At the SevenNet-l3i5 (machine-learned potential) level, TaNbCr4 (space group F-43m) (+2% biaxial strain in the (001) plane) shows a strain energy per atom of 7.397 meV atom⁻¹ and a mean in-plane normal stress in the tension-positive convention of 4.196 GPa.